Simulation summary

Si5GeP8 (Pm)
functional: LDA
remark: doubtful: it includes the strain energy of another functional's geometry
ΔE_f: 0.09 eV/atom

SiGe (P3m1)
functional: PET-MAD-S 1.6 (machine-learned potential)
cell volume per atom: 21.4 Å³/atom

Mn3Ru3AsP2 (P-6)
functional: PET-OMat-S (machine-learned potential)
B_0: 172 GPa

zinc aluminate spinel (Fd-3m), (001)-plane biaxial strain: +1.2%
functional: rSCAN
electron effective mass m*: 0.37 m0

niobium molybdenum sulfide (NbMoS4) (P-6m2), +1.5% uniaxial strain parallel to [11-20]
functional: GFN1-xTB (tight binding)
mean density of states in a window of roughly ±0.2 eV centred on E_F: 0.750 states/eV per atom
E_strained − E_unstrained: 1.437 meV/atom
tension-positive uniaxial stress: 1.664 GPa

In3GaP3Bi (Pmm2)
functional: GGA-PBE
cell volume per atom: 28.0 Å³/atom

manganese cobalt phosphide (MnCoP) (P-62m), +2.4% biaxial (0001) strain at constant perpendicular cell length
functional: GGA-PBE
average distance from each atom to its closest neighbor: 2.320 Å
shortest center-to-vertex distance in the Mn coordination polyhedron: 2.426 Å
maximum first-shell bond length around manganese: 2.735 Å

Ta4Co7Ni (C2/m)
functional: LDA
remark: doubtful: it includes the strain energy of another functional's geometry
ΔE_f: -0.30 eV/atom

Ho5NiAg3 intermetallic (P63/mcm)
functional: GGA-PBE
cell volume per atom: 24.3 Å³/atom

B4N3P (Cm), +1.5% biaxial (001) strain at constant perpendicular cell length
functional: HSE06@PBE
computed band gap: 2.48 eV

hafnium zirconium nitride (Hf3Zr5N8) (P-6m2), -1.5% uniaxial strain parallel to [0001]
functional: r²SCAN
mean ε_trans: 0.272 %

BaAlS2F (P4/mmm)
functional: GGA-PBEsol
ΔE_f: -2.08 eV/atom

Cd4SeTe3 (P3m1)
functional: HSE06+D3(BJ)
computed smallest direct gap: 1.256 eV

indium gallium oxide (InGaO3) (P63/mmc)
functional: GGA-PBE
min. optical phonon freq. at Γ (imag. as negative): 80.99 cm⁻¹

niobium zirconium titanium nitride (NbZrTiN3) (P3m1)
functional: GGA-PBE
computed band gap: 0.00 eV

lithium manganese aluminum oxide (Li4Mn3AlO8) (C2)
functional: r²SCAN
max. atomic spin moment m_s: 3.730 μB